Simulation summary

* 3C-SiC (F-43m) with Mn on 3.12% of the C sites (1.5×10²¹ cm⁻³), periodic array of neutral dopants, at the undoped r2SCAN lattice, site symmetry m, no spin-orbit coupling: r2SCAN meta-GGA (remark: not checked against measurements; another form is close in energy, and other methods may prefer it; the valence band edge is ill-defined) calculated mean energy of the third-lowest minority-spin Mn d level in the gap (above the valence band edge) 1.47 eV, calculated bottom of the third-lowest minority-spin Mn d level in the gap (above the valence band edge) 1.36 eV, calculated top of the third-lowest minority-spin Mn d level in the gap (above the valence band edge) 1.59 eV, filling of the third-lowest minority-spin Mn d level in the gap 100 %, share on Mn of the third-lowest minority-spin Mn d level in the gap 66 %